DFT results

According to PBE+D3(BJ), a 2D form of niobium oxide (NbO2) (P6_3/mmc) (1-layer slab) has a vacuum work function of 7.04 eV.

According to PBEsol, a (100)-oriented slab of titanium silicide (TiSi) (t ≈ 11 Å, outermost Ti atoms replaced with Zr) has a vacuum work function of 3.51 eV.

At the LDA level, a Cu3Au-type Cu3Pd(111) slab (film thickness 6.4 Å) shows a vacuum work function of 5.26 eV.

At the PBEsol level, the (11-20) surface of Zr2CN (R-3m) (4.9 Å film) shows a vacuum work function of 3.37 eV.

At the PBE level, the (100) surface of PtPdSi2 (Pmn21) (3.5 Å film) shows a vacuum work function of 4.85 eV.

At the AM05 level, the (10-10) surface plane of tungsten nitride (WN) (P6_3mc) (film thickness 5.0 Å) (remark: doubtful: the cells may differ in a second way, such as a distortion that only some of them made, so their differences needn't come from the stated change) shows a vacuum work function of 4.92 eV. Measurements on WN (phase not stated) find a work function of 5 eV (capacitor top electrode material).

At the PBE level, the (010) surface of TiTaSi4 (Amm2) (3.5 Å film) shows a vacuum work function of 4.75 eV.

According to r2SCAN, the (100) surface plane of lanthanum rhodium germanide (LaRhGe3) (I4mm) (film thickness 6.7 Å) has a vacuum work function of 3.99 eV.

According to PBE, a (11-20)-oriented slab of NbSiC2 (t ≈ 8 Å, outermost Nb atoms replaced with W) has a vacuum work function of 4.61 eV.

According to PBE, the (010) surface plane of niobium titanium oxide (Nb3TiO8) (Cmmm) (film thickness 10.4 Å) has a vacuum work function of 4.05 eV.

At the WC level, the (101) surface plane of Mn-Fe compound MnFe (P4/mmm) (film thickness 9.9 Å) (remark: doubtful) shows a vacuum work function of 4.99 eV.

At the RPBE level, the (010) surface of PdAuSn8 (C222) (17.7 Å film) shows a vacuum work function of 3.86 eV.

At the r2SCAN level, the (11-20) surface plane of Ag-Al compound AgAl (P-6m2) (film thickness 10.4 Å) shows a vacuum work function of 4.10 eV.

At the PBEsol level, the (11-20) surface of GaVGe2 (P3m1) (4.1 Å film) shows a vacuum work function of 4.45 eV.

According to PBE+D3(BJ), a FeB-type LaSi(001) slab (film thickness 11.9 Å) has a vacuum work function of 3.16 eV.

At the LDA level, a sheet of TiSSe (P63mc) (5 layers) (remark: doubtful) shows a vacuum work function of 5.68 eV.